According to r2SCAN, SrAg2 in Imma has an elastic stiffness constant C44 of 17.8 GPa, an elastic stiffness constant C55 of 23.4 GPa and an elastic stiffness constant C66 of 15.3 GPa.

At the r2SCAN level, Co5Ru in Amm2 shows a Co-3d N(E_F) per eV per Co atom of 0.69 and a Ru-4d N(E_F) per eV per Ru atom of 0.88.